First-principles data

compound; space group; case; method; remark; result
Fe3PtNi4; I4/mmm; neutral Fe vacancy (next to 2 Fe, 8 Ni and 2 Pt), 32-atom cell; r2SCAN+rVV10; -; "electronic density of states near the Fermi level (within about 0.4 eV) 0.566 states/eV per atom; spin polarization P close to the Fermi level -50.89 %; net magnetic moment of the simulation cell (spin only) 47 μ_B; largest local spin magnetic moment μ_spin 3.233 μ_B"
IrSr6Ba8; R-3, rhombohedral; -; PET-OMAD-S (machine-learned potential); -; "C44 5.72 GPa; ν_VRH 0.216; longitudinal wave speed c_L in a polycrystal 2.218 km/s; isotropic aggregate V_S 1.335 km/s; Debye temperature from elastic constants 116.6 K"
In3Sc2Sr; P4/mmm, tetragonal; (101) surface plane, film thickness 10.4 Å; r²SCAN; -; "⟨d_NN⟩ 3.069 Å; extent of the slab's atomic coordinates along the surface normal 8.709 Å; minimum distance between any two atoms 2.907 Å"
HgCu2GeSe2Te2; Fmm2, orthorhombic; -; r²SCAN; -; electronic density of states near the Fermi level (within about 0.4 eV) 0.147 states/eV per atom
SnCu2Tl2Se4; Fmm2, orthorhombic; (110) surface plane, film thickness 12.0 Å; r²SCAN; -; electron affinity (EA) 4.5 eV
PdCsO6I; P312, trigonal; -; MACE-MPA-0 (machine-learned potential); -; bulk modulus B_0 34 GPa
InTi8; I4/mmm, tetragonal; (100) surface plane, film thickness 17.7 Å; r2SCAN+D3(BJ)-ATM; -; electronic density of states near the Fermi level (within about 0.2 eV) 1.321 states/eV per atom
Ta2HfC2; Immm, orthorhombic; (010) surface plane, film thickness 6.5 Å; WC; -; electronic density of states near the Fermi level (within about 0.2 eV) 0.452 states/eV per atom
Ga2Cu3Y2; C2/m, monoclinic; -; PBEsol; -; Debye temperature from elastic constants 317.6 K
MgZrAg; P4/nmm; (101) surface, 12.6 Å film; HSE06; doubtful: it includes the strain energy of another functional's geometry; surface formation energy 1.5 J/m²
In3AgAu2YCa2; Amm2, orthorhombic; (010) surface plane, film thickness 6.8 Å; MGGAC; -; electronic density of states near the Fermi level (within about 0.2 eV) 0.687 states/eV per atom
Zr6NbC7; R-3m; neutral C vacancy (site 4 of 4), 42-atom cell; HSE12; -; electronic density of states near the Fermi level (within about 0.4 eV) 0.167 states/eV per atom
Rh2B; Pnnm, orthorhombic; -; rev-vdW-DF2; doubtful: it includes the strain energy of another functional's geometry; enthalpy of formation -0.2 eV per atom
HgAg2GeS2Te2; Fmm2, orthorhombic; (110) surface plane, film thickness 9.0 Å; HSE12; doubtful: the cells may differ in a second way, such as a distortion that only some of them made, so their differences needn't come from the stated change; calculated band gap 2.0 eV
YSiO; R-3m; Sb substituting for Si, 1 in 14; HLE17; -; "calculated width of the largest electronic gap close to E_F 1.011 eV; calculated occupied-unoccupied gap 0.000 eV"
ordered Cs0.5Rb0.5H; P4/mmm, tetragonal; Rb_Cs (q = 0) defect, 32-atom host supercell; LDA; -; "calculated width of the largest electronic gap close to E_F 1.908 eV; calculated occupied-unoccupied gap 1.908 eV"
SnY2C; R-3m, rhombohedral; (11-20) surface plane, film thickness 3.6 Å; PBEsol; -; surface formation energy 1.1 J/m²
Al2Ga3In2N7; Cm, monoclinic; Si_Ga defect (site 3 of 3), doped with 11.1% silicon; r²SCAN; -; "length of lattice vector a 10.78 Å; b lattice parameter 3.237 Å; length of lattice vector c 9.766 Å; avg. dopant–NN distance (4 neighbors) 1.790 Å; relative change in volume per atom -0.369 %"
In2GaTe3; C2/m; -; MACE-MPA-0 (machine-learned potential); -; "Voigt–Reuss–Hill shear modulus 17.06 GPa; VRH-averaged elastic modulus E 44.43 GPa; ν_VRH 0.302; longitudinal wave speed c_L in a polycrystal 3.058 km/s; isotropic aggregate V_S 1.629 km/s; Debye temperature from elastic constants 175.6 K"
GaCo2Ge2; P-3m1, trigonal; (0001) surface plane, film thickness 4.7 Å; HSE06; -; calculated band gap 0.0 eV
Fe4Co3; I4/mmm; -; PET-OMat-S (machine-learned potential); -; enthalpy of formation -0.1 eV per atom
CaSc2Pt3; P4/mmm; -; r2SCAN+SOC; doubtful: it includes the strain energy of another functional's geometry; enthalpy of formation -1.2 eV per atom
AgCuCo8Ru6; P1, triclinic; -; HSE06; doubtful: it includes the strain energy of another functional's geometry; mixing energy relative to Ru3Co4Ag and Ru3Co4Cu in the Cm structure 0.456 meV atom⁻¹
NbMg4SbAs6; Cm, monoclinic; -; HLE17; -; "strong-absorption onset (α = 10 μm⁻¹) 1.514 eV; R(589 nm) 33.23 %; index of refraction at 589 nm 3.047; optical extinction coefficient at a wavelength of 589 nm 1.369; index of refraction at 193 nm 1.683; optical extinction coefficient at a wavelength of 193 nm 1.788"
VAgSrTe3; P2_1/m, monoclinic; (010) surface plane, film thickness 4.2 Å; HSE06; -; magnetic moment per atom 0.3 μB/atom
SnGe; Cm; Si substituting for Ge (site 4 of 4), 1 in 16; r2SCAN+SOC; -; electronic density of states near the Fermi level (within about 0.4 eV) 0.107 states/eV per atom
BeCs2O2; C2/m, monoclinic; V_O (q = 0) defect (next to 2 Be), 30-atom host supercell; GW (G₀W₀@r2SCAN); doubtful; calculated width of the largest electronic gap close to E_F 2.291 eV
SnIrSc; P-62m, hexagonal; (10-10) surface plane, film thickness 13.0 Å; PBEsol; -; surface formation energy 1.7 J/m²
Ga4InCu3Ca2; P-4m2, tetragonal; Pb_In defect, 1 of 4 replaced; r2SCAN+rVV10; -; electronic density of states near the Fermi level (within about 0.4 eV) 0.352 states/eV per atom
TaHfTiSe6; Cm, monoclinic; freestanding sheet, number of layers: 2; HSE06+D3(BJ); doubtful; work function 5.0 eV
SnAl5Sr2Ba3; P-6m2, hexagonal; V_Sr (q = 0) defect, 33-atom simulation cell, with respect to the elemental phases; PBEsol; doubtful; ΔE_f 1.5 eV
Ni3Rh2; R-3m, rhombohedral; -; PBEsol; without LO-TO splitting; highest-frequency Γ mode without LO–TO splitting 285 cm⁻¹